Simulation summary

Task: estimate the r²SCAN result for the (110) surface of InLiK2F6 [Fm-3m, no. 225].
Answer: specific surface energy 0.44 J/m²

Q: What does r²SCAN give for the (012) surface of SrZnO2 [Pnma]?
A: The specific surface energy is 1.10 J/m².

Task: estimate the r2SCAN+rVV10 result for the (100) surface of Al2SiTe [I-42d, no. 122].
Answer: specific surface energy 0.91 J/m²

Task: estimate the r²SCAN result for the (11-20) surface of Al2ScF9 [P-3m1, no. 164].
Answer: specific surface energy 0.91 J/m²

Q: What does r²SCAN give for the (5-4-13) surface of GaV8 [R-3, no. 148]?
A: The specific surface energy is 2.56 J/m².

Task: estimate the r2SCAN+rVV10 result for the (100) surface of chalcopyrite lithium indium ditelluride (remark: perhaps lowered by a distortion).
Answer: specific surface energy 0.52 J/m²

Task: estimate the r2SCAN+rVV10 result for the (11-1) surface of tellurium(II) bromide [P1, no. 1] (remark: perhaps lowered by a distortion).
Answer: specific surface energy 0.24 J/m²

Q: What does r²SCAN give for the (103) surface of Cu4RbS3 [P4/mmm, no. 123] (remark: perhaps lowered by a distortion)?
A: The specific surface energy is 0.32 J/m².